pyrite iridium oxide, P dopant on an O site (P(O)), 12.5% P doping; DFT-PBE (remark: doubtful); N(E) within ~0.4 eV of EF: 0.470 states/eV per atom
AlIn₂P₂Sb(100) surface (Imm2), 10.5 Å slab; DFT-PBE (remark: doubtful: it includes the strain energy of another functional's geometry); surface energy σ: 0.48 J m-2
Al₅As₃GaN₃ (P3m1); DFT-r2SCAN; N(E) within ~0.4 eV of EF: 0.061 states/eV per atom
Ga₂NP(11-20) surface (R3m), 3.6 Å slab; SevenNet-l3i5 (machine-learned potential); surface energy σ: 0.27 J m-2
2H-LiNbS₂(11-20) surface (P6₃/mmc), 6.7 Å slab; DFT-PBEsol; avg. NN distance rNN: 2.415 Å; extent of the slab's atomic coordinates along the surface normal: 5.220 Å; smallest interatomic separation: 2.366 Å
AlB3N4 (Pm), Hg substituting for Al, 1 in 4; mBJ; net magnetic moment of the simulation cell (spin only): 1 μ_B; largest local magnetic moment (spin contribution): 0.370 μ_B
MgY2Ge2 (P4/mbm); DFT (LDA); N(E) within ~0.4 eV of EF: 0.319 states/eV per atom
NiAs-type manganese telluride; DFT-PBEsol (remark: not the ground state); N(E) within ~0.4 eV of EF: 0.739 states/eV per atom; spin polarization ratio near the Fermi energy: -13.26 %; largest local magnetic moment (spin contribution): 3.749 μ_B; vs expt.: ordered moment = 5 μB (NiAs type, for Mn)
ordered Hf₀.₅Ti₀.₅Si₂(001) surface (C2/m), 7.2 Å slab; DFT-PBE; N(E) within ~0.2 eV of EF: 0.386 states/eV per atom
MgSnO3 (R32); rigid-ion Morse (force field); V/N: 11.4 Å3/atom
HfMoO₅ (Pmn2₁); PBE0@PBE; calculated minimum vertical band gap: 3.170 eV
Al₃As₃Ga₂P₂ (Imm2); DFT-PBE; calculated energy gap: 1.36 eV
Na₂SiO₃ (sodium metasilicate) (Cmc2₁), neutral vacant O site (Va(O)) (4-fold site), 36-atom simulation cell; HSE06@PBE; calculated largest Eg near the Fermi energy: 4.628 eV; calculated HOMO-LUMO gap: 4.628 eV
CaGe(001) surface (Cmcm), 15.7 Å slab; DFT (LDA); electron work function: 3.50 eV
MoN₂Zr(11-20) surface (P-6m2), 7.5 Å slab; DFT-PBE; avg. NN distance rNN: 2.109 Å; extent of the slab's atomic coordinates along the surface normal: 6.152 Å; smallest interatomic separation: 2.023 Å
ordered Hg₀.₅Zn₀.₅Te(11-20) surface (P3m1), 9.0 Å slab; DFT-PBEsol; VBM depth below vacuum: 5.30 eV